Simulation summary

When Sc4Te3Se in Cmmm is calculated with r2SCAN, the formation energy from the elements is -1.40 eV per atom.
When the LaTi3NbN5(106) surface in Pmmn is calculated with r2SCAN, the specific surface energy is 1.22 J/m².
We ran r2SCAN+rVV10 on famatinite-type InGa3N4 and found that its crystal density is 6.45 g/cc, its formation energy with respect to competing phases is 36 meV per atom and its cohesive energy (E_coh) is 4.40 eV per atom.
When NaLiSbAsO6 in R3 is calculated with r2SCAN+rVV10, the calculated electronic band gap is 3.88 eV.
We ran r2SCAN, against HSE06's band edges on the point defect H_i in La3Cu3Sb4 in I-43d and found that its defect formation energy of interstitial hydrogen in the +1 charge state for EF at the top of the valence band is 0.99 eV.
When the CuGaSi2P4(110) surface in I-42m is calculated with r2SCAN+rVV10 (remark: may be polar), the specific surface energy is 1.17 J/m².
We ran G0W0@r2SCAN (with r2SCAN's spin-orbit coupling added) on CaLa2Y2W2O12 in C2/m and found that its calculated minimum direct band gap (G0W0+SOC) is 3.31 eV and its calculated energy difference between the lowest direct and fundamental quasiparticle gaps (G₀W₀ including spin–orbit coupling) is 0.02 eV.
We ran r2SCANh on Ru2O5 in P42/mnm and found that its energy gap at the r²SCANh level is 1.25 eV.
When InAlP2 in I-42d is calculated with HSE06 with spin-orbit coupling where it matters, averaged at 300 K, over all directions, the ⟨mh*⟩ (HSE06) is 0.66 mₑ.
When Mg4CrRhV6O16 in R-3m is calculated with r2SCAN, the largest site-resolved magnetic moment is 2.36 μ_B, the magnetization is 0.35 T and the E(lowest non-FM order) − E(FM) is -21 meV per magnetic atom.
We ran r2SCAN on Zr3As in P42/n and found that its average volume per atom is 20.8 Å³ per atom.
When the Ca2NiCuAs2(11-24) surface in P-6m2 (nonmagnetic calculation) is calculated with r2SCAN+rVV10, the specific surface energy is 1.19 J/m².
When Cd2OSe in I-42d is calculated with HSE06, the calculated electronic band gap is 0.84 eV.
When the (001) surface of SrMgHf2O6 in P42/nmc is calculated with r2SCAN, the specific surface energy is 1.43 J/m².
We ran r2SCAN on YGe3 in R-3m and found that its formation energy from the elements is -0.34 eV per atom.
When La32RuSb23 in I-4 is calculated with PBEsol, the average volume per atom is 31.1 Å³ per atom.